At the r2SCAN on HSE06 geometries level, O on As's site next to S on As's site in zinc-blende GaAs (F-43m) (charge +1, spin 1/2, about Cs symmetry, nucleus: As with 4 Ga at 2.44 to 2.48 Å, 2.48 Å from the atom with the most spin, mean of 2 alike) (remark: this charge is never the stable one; the isotropic part lacks core polarization; in a test radical the isotropic part was over 25% off the all-electron value) shows a ⁷⁵As isotropic hyperfine coupling constant a$_{iso}$ of 120 MHz and a ⁷⁵As anisotropic HFCC (A∥ − A$_{iso}$)/2 of 28.8 MHz.